Computed values

| formula | space group | case | functional | remark | result |
|---|---|---|---|---|---|
| cobalt disilicide | Fm-3m, #225 | randomly placed interstitial C atoms, 2.9 for every 100 sites of the host lattice, starting from the site picked by a density functional theory search | r2SCAN on PBEsol geometries | the interstitials may not be on their most stable site | energy change per interstitial atom on starting instead at the ML-potential-chosen site 0.13 eV; change in energy per interstitial if begun instead near sites of Co, with those atoms pushed between the sites -0.06 eV |
| IrAl | Pm-3m, #221 | randomly placed interstitial N atoms, 6.1 for every 100 sites of the host lattice, starting from the site picked by a density functional theory search | LDA on PBEsol geometries | the interstitials may not be on their most stable site; many interstitials left their starting site; a cell changed shape, which a film might not allow; not fully relaxed | energy change per interstitial atom on starting instead at the ML-potential-chosen site 0.09 eV |